wurtzite GaN, fluorine atom occupying a nitrogen lattice site, charge +1, spin 1/2, about Cs symmetry, nucleus: Ga with 3 N at 1.95 Å, with the most spin | DD-PBE0 on HSE06 geometries (remark: this charge is never the stable one) | ⁶⁹Ga quadrupolar coupling constant C$_{Q}$: 32.2 MHz | spin density integrated over the atom's Voronoi cell: 0.347 electrons
gas-phase reaction Se(OMe)2 + H2O → Se(OH)(OMe) + MeOH | transition-state theory on r²SCAN-D4//PBE0-D3(BJ) (remark: not checked against measurements; the barrier from the reactants' complex may be much higher) | log10 of the effective first-order rate constant in s⁻¹ for 100 Pa of coreactant at 200 °C: -8.3 | log10 of the effective first-order rate constant in s⁻¹ for 100 Pa of coreactant at 300 °C: -6.5 | log10 of the effective first-order rate constant in s⁻¹ for 100 Pa of coreactant at 400 °C: -5.1